PET-OMat-S (machine-learned potential) run on monoclinic ordered Nb2CSe0.5S0.5Te [Cm, monoclinic] (remark: doubtful: it includes the strain energy of another functional's geometry) finished: ΔE_f = -0.67 eV atom⁻¹